We ran rev-vdW-DF2 on solid Al2Mg(acac)4(OiPr)4 (molecular crystal, space group Ccce, 2 formula units per primitive cell) (remark: this method missed its lab check on differences between like compounds; probably too high, as the crystal has no thermal expansion or disorder) and found that its sublimation entropy at 298 K and 1 bar is 308 J/(mol K).
We ran HSE06 ΔSCF on r2SCAN geometries on a Ga atom (neighbours O at 1.88, 1.91, 1.92 and 1.93 Å; H at 1.72 Å; nearest metal Ga at 2.83 Å; 1.72 Å from the defect) at interstitial H (charge -1; as H on metal; nearest metals Ga at 1.7 Å, In at 2.1 Å, Ga at 2.5 Å, Ga at 3.1 Å and Ga at 3.4 Å) in amorphous In-Ga oxide (In:Ga = 1:2) (remark: not checked against measurements; a learned potential made the glass; usually not the lowest form at this charge; without the cell's charged background, about 0.2 eV higher per unit of positive charge) and found that its core-level Ga 2p binding-energy shift (relative to its element's mean in the defect-free film) is -0.22 eV.